DFT results

CdHg2SSe2 in Cmc2_1, #36, (100) surface, 19.2 Å film by HSE06 -> calculated minimum direct band gap 1.187 eV
Mg2LaZn4 in I4/mmm, #139 by optB88-vdW (remark: doubtful) -> electronic density of states near the Fermi level (within about 0.2 eV) 0.419 states/eV per atom
Mg2Co3Ga in P6_3/mmc, #194 by PBEsol+DMFT -> largest long-lived d-shell local moment in the paramagnetic state 0.623 μB, largest instantaneous d-shell magnetic moment 1.481 μB, quasiparticle mass enhancement 2.061
BaLa3 in P4/mmm, #123, (110) surface, 5.2 Å film by r2SCAN -> electronic density of states near the Fermi level (within about 0.2 eV) 1.673 states/eV per atom
neptunium trihydride in P-3m1, #164, neutral neptunium monovacancy (V_Np), 48-atom cell by PBEsol -> average outward displacement of the defect's nearest neighbors -0.030 angstrom, largest displacement of a host atom 1.812 angstrom
ordered Ta2Se1.5S1.5 in Pm, #6 by r2SCAN -> formation energy -1.00 eV per atom
anti-rutile dititanium nitride, vanadium dopant on a titanium site, 12.5% V by r2SCAN -> electronic density of states near the Fermi level (within about 0.4 eV) 0.488 states/eV per atom
HfVSe4 in P2_1/m, #11, two-dimensional (2D) nanosheet, 1 layer by HSE06+D3(BJ) -> calculated E_gap 0.00 eV
CsBiNb2O7 in Pmc21, F substituting for O (site 4 of 4), 1 in 28 by HSE06 (remark: doubtful: the run may have ended in a false, metastable or unconverged electronic or spin state) -> calculated largest spacing between adjacent energy levels near the Fermi level 3.688 eV, calculated E_gap (HOMO-LUMO) 0.000 eV, net spin magnetisation per cell 0.000 μB, maximum spin magnetic moment on a single atom 0.000 μB
ordered BiSbS1.5Se1.5, neutral selenium monovacancy (V_Se) (next to 3 Bi and 2 Sb) in a sheet, 30-atom cell by PBEsol+D3(BJ) -> E_vac − E_CBM 4.30 eV
TaW3Se8 in Pmm2, #25, neutral tantalum-on-tungsten antisite (Ta_W) (site 3 of 3), 24-atom cell by rev-vdW-DF2 -> electronic density of states near the Fermi level (within about 0.4 eV) 0.470 states/eV per atom
Ca5MgS6 in C2/m, #12, (010) surface, 5.9 Å film by LDA -> VBM depth below vacuum 4.21 eV
Mo3Cr2N5 in P-6m2, #187, neutral nitrogen monovacancy (V_N) (next to 6 Cr), 40-atom cell by r2SCAN+rVV10 -> electronic density of states near the Fermi level (within about 0.4 eV) 0.580 states/eV per atom
ordered Mg0.5Cd0.5Te0.75S0.25 in Cm, #8 by PBEsol -> mean atomic volume 30.9 Å^3/atom
Sr2ScBiO6 in P2_1/c, #14 by SevenNet-0 (machine-learned potential) (remark: without LO-TO splitting) -> highest optical phonon frequency at Γ 633 cm-1
BeLa3AlS7 in P6_3, #173, germanium dopant on an aluminum site (Ge_Al), 1 in 4 by HSE06 -> substitutional energy 3.12 eV